First-principles data

1. wurtzite GaN, substitutional Ni on the Ga site (Ni_Ga), defect charge -1, spin magnetic moment 2 μB: PBEsol (remark: from a small supercell, whose images affect the defect strongly; sensitive to a small gap between the defect's levels; one k-point may split these falsely by several percent) on-site force constant of Ni (softest direction) 8.8 eV/Å², on-site force constant of Ni (intermediate direction) 9.5 eV/Å², on-site force constant of Ni (stiffest direction) 11.4 eV/Å²